First-principles data

We ran HSE06 + Boltzmann transport with a constant mean free path on tetragonal La7Ni16 (space group I-42m, no. 121) (crystal structure from r2SCAN) (remark: not checked against measurements) and found that its transverse ordinary magnetoresistance Δρ/ρ0 (three-axis mean, B × mean free path = 100 T·nm) is 3.3 %, its transverse ordinary magnetoresistance Δρ/ρ0 (three-axis mean, B × mean free path = 1000 T·nm) is 82 %, its three-axis-averaged longitudinal orbital magnetoresistance at Bλ = 100 T·nm is 1.6 % and its three-axis-averaged longitudinal orbital magnetoresistance at Bλ = 1000 T·nm is 25 %.

We ran r2SCAN + Boltzmann transport with a constant mean free path on hexagonal In2Sr (space group P6_3/mmc, no. 194) (crystal structure from r2SCAN) (remark: not checked against measurements) and found that its transverse ordinary magnetoresistance Δρ/ρ0 (three-axis mean, B × mean free path = 100 T·nm) is 4.6 %, its transverse ordinary magnetoresistance Δρ/ρ0 (three-axis mean, B × mean free path = 1000 T·nm) is 160 %, its three-axis-averaged longitudinal orbital magnetoresistance at Bλ = 100 T·nm is 1.2 % and its three-axis-averaged longitudinal orbital magnetoresistance at Bλ = 1000 T·nm is 10 %.

We ran PBEsol + Boltzmann transport with a constant mean free path on hexagonal LaPtSn (space group P-62m, no. 189) (crystal structure from r2SCAN) (remark: not checked against measurements) and found that its transverse ordinary magnetoresistance Δρ/ρ0 (three-axis mean, B × mean free path = 100 T·nm) is 1.2 %, its transverse ordinary magnetoresistance Δρ/ρ0 (three-axis mean, B × mean free path = 1000 T·nm) is 50 %, its three-axis-averaged longitudinal orbital magnetoresistance at Bλ = 100 T·nm is 0.27 % and its three-axis-averaged longitudinal orbital magnetoresistance at Bλ = 1000 T·nm is 5.3 %.

We ran HSE06 + Boltzmann transport with a constant mean free path on cubic Laves phase LaOs2 (crystal structure from r2SCAN) (remark: not checked against measurements) and found that its transverse ordinary magnetoresistance Δρ/ρ0 (three-axis mean, B × mean free path = 100 T·nm) is 1.3 %, its transverse ordinary magnetoresistance Δρ/ρ0 (three-axis mean, B × mean free path = 1000 T·nm) is 28 %, its three-axis-averaged longitudinal orbital magnetoresistance at Bλ = 100 T·nm is 0.71 % and its three-axis-averaged longitudinal orbital magnetoresistance at Bλ = 1000 T·nm is 18 %.

We ran r2SCAN + Boltzmann transport with a constant mean free path on rhombohedral GeP3 (space group R-3m, no. 166) (crystal structure from r2SCAN) (remark: not checked against measurements) and found that its transverse ordinary magnetoresistance Δρ/ρ0 (three-axis mean, B × mean free path = 100 T·nm) is 0.69 %, its transverse ordinary magnetoresistance Δρ/ρ0 (three-axis mean, B × mean free path = 1000 T·nm) is 24 %, its three-axis-averaged longitudinal orbital magnetoresistance at Bλ = 100 T·nm is 0.38 % and its three-axis-averaged longitudinal orbital magnetoresistance at Bλ = 1000 T·nm is 15 %.

When orthorhombic Ir3Si5Y2 (space group Ibam, no. 72) (r²SCAN geometry, c < a < b setting) is calculated with LAK + Boltzmann transport with a constant mean free path (remark: not checked against measurements), the transverse ordinary magnetoresistance Δρ/ρ0 (three-axis mean, B × mean free path = 100 T·nm) is 4.3 %, the transverse ordinary magnetoresistance Δρ/ρ0 (three-axis mean, B × mean free path = 1000 T·nm) is 87 %, the three-axis-averaged longitudinal orbital magnetoresistance at Bλ = 100 T·nm is 2.1 % and the three-axis-averaged longitudinal orbital magnetoresistance at Bλ = 1000 T·nm is 28 %.

When cubic CLu3Sn (space group Pm-3m, no. 221) (crystal structure from r2SCAN) is calculated with LAK + Boltzmann transport with a constant mean free path (remark: not checked against measurements), the transverse ordinary magnetoresistance Δρ/ρ0 (three-axis mean, B × mean free path = 100 T·nm) is 0.42 %, the transverse ordinary magnetoresistance Δρ/ρ0 (three-axis mean, B × mean free path = 1000 T·nm) is 16 %, the three-axis-averaged longitudinal orbital magnetoresistance at Bλ = 100 T·nm is 0.067 % and the three-axis-averaged longitudinal orbital magnetoresistance at Bλ = 1000 T·nm is 2.2 %.

When ThCr2Si2-type Pd2Sb2Sr (crystal structure from r2SCAN) is calculated with r2SCAN + Boltzmann transport with a constant mean free path (remark: not checked against measurements), the transverse ordinary magnetoresistance Δρ/ρ0 (three-axis mean, B × mean free path = 100 T·nm) is 0.78 %, the transverse ordinary magnetoresistance Δρ/ρ0 (three-axis mean, B × mean free path = 1000 T·nm) is 23 %, the three-axis-averaged longitudinal orbital magnetoresistance at Bλ = 100 T·nm is 0.22 % and the three-axis-averaged longitudinal orbital magnetoresistance at Bλ = 1000 T·nm is 8.1 %.

When Y3Zn11 (space group Immm) (r2SCAN structure, axes a < b < c) is calculated with LAK + Boltzmann transport with a constant mean free path (remark: not checked against measurements), the transverse ordinary magnetoresistance Δρ/ρ0 (three-axis mean, B × mean free path = 100 T·nm) is 3.4 %, the transverse ordinary magnetoresistance Δρ/ρ0 (three-axis mean, B × mean free path = 1000 T·nm) is 78 %, the three-axis-averaged longitudinal orbital magnetoresistance at Bλ = 100 T·nm is 1.4 % and the three-axis-averaged longitudinal orbital magnetoresistance at Bλ = 1000 T·nm is 26 %.

When K3Au5Pb (space group Imma) (r2SCAN structure, axes a < c < b) is calculated with r2SCAN + Boltzmann transport with a constant mean free path (remark: not checked against measurements), the transverse ordinary magnetoresistance Δρ/ρ0 (three-axis mean, B × mean free path = 100 T·nm) is 4.3 %, the transverse ordinary magnetoresistance Δρ/ρ0 (three-axis mean, B × mean free path = 1000 T·nm) is 99 %, the three-axis-averaged longitudinal orbital magnetoresistance at Bλ = 100 T·nm is 2.6 % and the three-axis-averaged longitudinal orbital magnetoresistance at Bλ = 1000 T·nm is 40 %.

When ψ-Au3In2 (crystal structure from r2SCAN) is calculated with HSE06 + Boltzmann transport with a constant mean free path (remark: not checked against measurements; the lattice has imaginary phonons at 295 K in one or more functionals), the transverse ordinary magnetoresistance Δρ/ρ0 (three-axis mean, B × mean free path = 100 T·nm) is 1.7 %, the transverse ordinary magnetoresistance Δρ/ρ0 (three-axis mean, B × mean free path = 1000 T·nm) is 47 %, the three-axis-averaged longitudinal orbital magnetoresistance at Bλ = 100 T·nm is 0.92 % and the three-axis-averaged longitudinal orbital magnetoresistance at Bλ = 1000 T·nm is 20 %.

We ran r2SCAN + Boltzmann transport with a constant mean free path on orthorhombic Al3La5Ni2 (space group Cmcm, no. 63) (r²SCAN geometry, b < c < a setting) (remark: not checked against measurements) and found that its transverse ordinary magnetoresistance Δρ/ρ0 (three-axis mean, B × mean free path = 100 T·nm) is 4.3 %, its transverse ordinary magnetoresistance Δρ/ρ0 (three-axis mean, B × mean free path = 1000 T·nm) is 81 %, its three-axis-averaged longitudinal orbital magnetoresistance at Bλ = 100 T·nm is 2.2 % and its three-axis-averaged longitudinal orbital magnetoresistance at Bλ = 1000 T·nm is 34 %.

When LiSn (space group P2/m) (r2SCAN structure, axes b < a < c) is calculated with r2SCAN + Boltzmann transport with a constant mean free path (remark: not checked against measurements), the transverse ordinary magnetoresistance Δρ/ρ0 (three-axis mean, B × mean free path = 100 T·nm) is 3.0 %, the transverse ordinary magnetoresistance Δρ/ρ0 (three-axis mean, B × mean free path = 1000 T·nm) is 55 %, the three-axis-averaged longitudinal orbital magnetoresistance at Bλ = 100 T·nm is 1.5 % and the three-axis-averaged longitudinal orbital magnetoresistance at Bλ = 1000 T·nm is 29 %.

When fluorite-type PtAl2 (space group Fm-3m) (r2SCAN structure) is calculated with HSE06 + Boltzmann transport with a constant mean free path (remark: not checked against measurements), the transverse ordinary magnetoresistance Δρ/ρ0 (three-axis mean, B × mean free path = 100 T·nm) is 0.36 %, the transverse ordinary magnetoresistance Δρ/ρ0 (three-axis mean, B × mean free path = 1000 T·nm) is 14 %, the three-axis-averaged longitudinal orbital magnetoresistance at Bλ = 100 T·nm is 0.31 % and the three-axis-averaged longitudinal orbital magnetoresistance at Bλ = 1000 T·nm is 9.3 %.

We ran LAK + Boltzmann transport with a constant mean free path on orthorhombic BaSn (space group Cmcm, no. 63) (r²SCAN geometry, c < a < b setting) (remark: not checked against measurements) and found that its transverse ordinary magnetoresistance Δρ/ρ0 (three-axis mean, B × mean free path = 100 T·nm) is 2.8 %, its transverse ordinary magnetoresistance Δρ/ρ0 (three-axis mean, B × mean free path = 1000 T·nm) is 130 %, its three-axis-averaged longitudinal orbital magnetoresistance at Bλ = 100 T·nm is 0.34 % and its three-axis-averaged longitudinal orbital magnetoresistance at Bλ = 1000 T·nm is 5.9 %.

When orthorhombic Cu4Si4Y3 (space group Immm, no. 71) (r2SCAN-optimized geometry with lattice parameters a < b < c) is calculated with r2SCAN with spin–orbit coupling + Boltzmann transport with a constant mean free path (remark: not checked against measurements), the transverse ordinary magnetoresistance Δρ/ρ0 (three-axis mean, B × mean free path = 100 T·nm) is 1.3 %, the transverse ordinary magnetoresistance Δρ/ρ0 (three-axis mean, B × mean free path = 1000 T·nm) is 36 %, the three-axis-averaged longitudinal orbital magnetoresistance at Bλ = 100 T·nm is 0.47 % and the three-axis-averaged longitudinal orbital magnetoresistance at Bλ = 1000 T·nm is 9.6 %.

When ZrPtGe (space group Pnma) (r2SCAN structure, axes b < a < c) is calculated with r2SCAN + Boltzmann transport with a constant mean free path (remark: not checked against measurements; its Fermi surface is small, so slight doping could change this greatly), the transverse ordinary magnetoresistance Δρ/ρ0 (three-axis mean, B × mean free path = 100 T·nm) is 5.1 %, the transverse ordinary magnetoresistance Δρ/ρ0 (three-axis mean, B × mean free path = 1000 T·nm) is 180 %, the three-axis-averaged longitudinal orbital magnetoresistance at Bλ = 100 T·nm is 0.97 % and the three-axis-averaged longitudinal orbital magnetoresistance at Bλ = 1000 T·nm is 15 %.

When cubic AuBiLi2 (space group F-43m, no. 216) (crystal structure from r2SCAN) is calculated with PBEsol + Boltzmann transport with a constant mean free path (remark: not checked against measurements; the lattice has imaginary phonons at 295 K in one or more functionals), the transverse ordinary magnetoresistance Δρ/ρ0 (three-axis mean, B × mean free path = 100 T·nm) is 3.3 %, the transverse ordinary magnetoresistance Δρ/ρ0 (three-axis mean, B × mean free path = 1000 T·nm) is 93 %, the three-axis-averaged longitudinal orbital magnetoresistance at Bλ = 100 T·nm is 3.2 % and the three-axis-averaged longitudinal orbital magnetoresistance at Bλ = 1000 T·nm is 63 %.

When cubic BaPt2 (space group Fd-3m, no. 227) (crystal structure from r2SCAN) is calculated with LAK + Boltzmann transport with a constant mean free path (remark: not checked against measurements), the transverse ordinary magnetoresistance Δρ/ρ0 (three-axis mean, B × mean free path = 100 T·nm) is 1.9 %, the transverse ordinary magnetoresistance Δρ/ρ0 (three-axis mean, B × mean free path = 1000 T·nm) is 94 %, the three-axis-averaged longitudinal orbital magnetoresistance at Bλ = 100 T·nm is 0.79 % and the three-axis-averaged longitudinal orbital magnetoresistance at Bλ = 1000 T·nm is 24 %.

We ran r2SCAN + Boltzmann transport with a constant mean free path on orthorhombic BaCd2 (space group Imma, no. 74) (r2SCAN-optimized geometry with lattice parameters a < b < c) (remark: not checked against measurements) and found that its transverse ordinary magnetoresistance Δρ/ρ0 (three-axis mean, B × mean free path = 100 T·nm) is 4.8 %, its transverse ordinary magnetoresistance Δρ/ρ0 (three-axis mean, B × mean free path = 1000 T·nm) is 93 %, its three-axis-averaged longitudinal orbital magnetoresistance at Bλ = 100 T·nm is 2.4 % and its three-axis-averaged longitudinal orbital magnetoresistance at Bλ = 1000 T·nm is 29 %.

We ran PBEsol + Boltzmann transport with a constant mean free path on 3R-CNb2S2 (crystal structure from r2SCAN) (remark: not checked against measurements; without dispersion, so weakly bound layers or chains may lie too far apart) and found that its transverse ordinary magnetoresistance Δρ/ρ0 (three-axis mean, B × mean free path = 100 T·nm) is 1.5 %, its transverse ordinary magnetoresistance Δρ/ρ0 (three-axis mean, B × mean free path = 1000 T·nm) is 52 %, its three-axis-averaged longitudinal orbital magnetoresistance at Bλ = 100 T·nm is 0.76 % and its three-axis-averaged longitudinal orbital magnetoresistance at Bλ = 1000 T·nm is 21 %.

When hexagonal Bi5La3Ti (space group P6_3/mcm, no. 193) (crystal structure from r2SCAN) is calculated with r2SCAN + Boltzmann transport with a constant mean free path (remark: not checked against measurements; without dispersion, so weakly bound layers or chains may lie too far apart), the transverse ordinary magnetoresistance Δρ/ρ0 (three-axis mean, B × mean free path = 100 T·nm) is 3.5 %, the transverse ordinary magnetoresistance Δρ/ρ0 (three-axis mean, B × mean free path = 1000 T·nm) is 60 %, the three-axis-averaged longitudinal orbital magnetoresistance at Bλ = 100 T·nm is 2.3 % and the three-axis-averaged longitudinal orbital magnetoresistance at Bλ = 1000 T·nm is 33 %.

We ran LAK + Boltzmann transport with a constant mean free path on orthorhombic BCoRe (space group Pnma, no. 62) (relaxed using the r2SCAN functional, b the shortest axis and c the longest) (remark: not checked against measurements) and found that its transverse ordinary magnetoresistance Δρ/ρ0 (three-axis mean, B × mean free path = 100 T·nm) is 1.4 %, its transverse ordinary magnetoresistance Δρ/ρ0 (three-axis mean, B × mean free path = 1000 T·nm) is 42 %, its three-axis-averaged longitudinal orbital magnetoresistance at Bλ = 100 T·nm is 0.57 % and its three-axis-averaged longitudinal orbital magnetoresistance at Bλ = 1000 T·nm is 9.9 %.

When hexagonal Al5W (space group P6_322, no. 182) (crystal structure from r2SCAN) is calculated with r2SCAN + Boltzmann transport with a constant mean free path (remark: not checked against measurements), the transverse ordinary magnetoresistance Δρ/ρ0 (three-axis mean, B × mean free path = 100 T·nm) is 0.64 %, the transverse ordinary magnetoresistance Δρ/ρ0 (three-axis mean, B × mean free path = 1000 T·nm) is 22 %, the three-axis-averaged longitudinal orbital magnetoresistance at Bλ = 100 T·nm is 0.16 % and the three-axis-averaged longitudinal orbital magnetoresistance at Bλ = 1000 T·nm is 6.3 %.